YLuH$_2$O$_2$S$_2$ (#6), (001) plane strained biaxially by +2.4%, remaining dimensions unchanged; hybrid DFT (HSE06); calculated E$_{gap}$ 3.85 eV
cerium yttrium rhodium phosphide (CeY$_3$Rh$_4$P$_4$) (#5), -1% isotropic strain within the (001) plane; hybrid DFT (HSE06); calculated E$_{gap}$ 0.00 eV
Hg$_3$SSe$_2$ (#156), uniaxial [0001] strain of -1%; hybrid DFT (HSE06); calculated E$_{gap}$ 0.00 eV
GeSi8C (R3m); hybrid DFT (HSE06); calculated E$_{gap}$ 0.00 eV
hafnium tin platinum selenide (HfSn$_2$PtSe$_8$) (#10); r2SCAN+rVV10; calculated E$_{gap}$ 0.65 eV
AsOF (#4); M08-SO; calculated E$_{gap}$ 7.47 eV
ordered Sn$_{0.625}$Ge$_{0.375}$O (#107); mBJ; calculated E$_{gap}$ 0.83 eV
Ti$_2$TaNbNi$_2$Ga$_{10}$ (#139), in the Ti$_2$TaNbNi$_2$Al$_{10}$ lattice; DFT (r2SCAN); calculated E$_{gap}$ 0.00 eV